Compound; Symmetry; System; observed; Theory; Result
ferroelectric LiNbO3; R3c, #161; temperature: 300; thermal conductivity = 4.5 W/(m K) (single crystal, in the basal plane, 300 K); DFT-HSE06; "lattice thermal conductivity in its best direction at 300 K by the Boltzmann equation in HSE06 4.95 W/(m K); mean lattice thermal conductivity with one isotope of each element at 300 K by the Boltzmann equation in HSE06 4.04 W/(m K); share of the heat-carrying phonons' scattering that is by four-phonon collisions at 300 K by the Boltzmann equation in HSE06 8.0 %; free path beyond which half of the heat is carried at 300 K by the Boltzmann equation in HSE06 10.6 nm; lattice thermal conductivity along a at 300 K by the Boltzmann equation in HSE06 3.57 W/(m K); lattice thermal conductivity along b at 300 K by the Boltzmann equation in HSE06 3.57 W/(m K)"
BaCa2RhO5; Immm, #71; -; -; PBEsol+U, on the structure from r²SCAN, of the electrons alone, at long wavelengths; "birefringence 3.253; refractive index 3.915"